DFT results

We ran HISS on O_i point defect near the interface of a-Al₂O₃ on a-InGaZnO₄ (3.9 Å into the amorphous InGaZnO4 from interface 1, bonded to 1 Ga + 2 O at charge +2, bonded to 1 Ga + 2 In at charge -2) (remark: one site in one model; shallow levels aren't counted; its depth differs with its charge) and found that its stable charge state at the VBM of amorphous InGaZnO₄ is 2 e and its stable charge state at the CBM of amorphous InGaZnO₄ is -2 e. We ran TASK on missing O atom near the interface of amorphous SiO₂ with amorphous InGaZnO₄ (1.6 Å deep in the a-SiO₂ layer measured from interface 1, bonded to 2 Si and 1 Zn) (remark: one site in one model; shallow levels aren't counted) and found that its stable charge state at the VBM of amorphous InGaZnO₄ is 2 e and its stable charge state at the CBM of amorphous InGaZnO₄ is 0.00 e.